Simulation summary

r2SCAN on HSE06 geometries run on aluminum nitride (AlN), hafnium-on-aluminum substitution adjacent to a lithium-on-aluminum substitution, charge 0, spin 1/2, about C1 symmetry, nucleus: N with 3 Al at 1.89 to 1.91 Å and 1 Li at 2.26 Å, with the most spin (remark: in a test radical the isotropic part was over 25% off the all-electron value) finished: ¹⁴N Fermi contact hyperfine constant = 42.6 MHz, ¹⁴N anisotropic hyperfine constant b (A∥ = a + 2b) = 34.5 MHz